Calculated properties

Q: What does DFT-PBEsol give for IrCu<sub>3</sub> (Pm-3m)?
A: The incompressibility is 219 GPa.

Q: What does rVV10 give for TiSTe (P6<sub>3</sub>mc)?
A: The incompressibility is 34 GPa.

Task: estimate the MACE-MPA-0 (machine-learned potential) result for TiMo<sub>3</sub>C<sub>2</sub>N<sub>2</sub> (P-3m1).
Answer: incompressibility 337 GPa

Q: What does DFT-PBEsol give for In2Al3P5 (I-4m2)?
A: The incompressibility is 78 GPa.

Task: estimate the DFT-PBEsol result for CaInGe (P3m1).
Answer: incompressibility 44 GPa

Q: What does DFT-PBEsol give for aluminum monoxycarbide (I-42d)?
A: The incompressibility is 160 GPa.

Q: What does SevenNet-0 (machine-learned potential) give for Sr<sub>2</sub>BaCd (P4mm)?
A: The incompressibility is 15 GPa.

Task: estimate the SevenNet-0 (machine-learned potential) result for MgHg2Be3S6 (Cm).
Answer: incompressibility 63 GPa

Task: estimate the DFT-PBEsol result for InScGaY<sub>2</sub>N<sub>5</sub> (Cm).
Answer: incompressibility 132 GPa

Q: What does PET-OMat-S (machine-learned potential) give for Cu<sub>5</sub>InSb (P4/mmm)?
A: The incompressibility is 95 GPa.

Q: What does PET-OMat-S (machine-learned potential) give for TiVN (P4/nmm)?
A: The incompressibility is 212 GPa.

Task: estimate the DFT-PBEsol result for Cs<sub>4</sub>H<sub>4</sub>TeS<sub>3</sub> (Cm).
Answer: incompressibility 15 GPa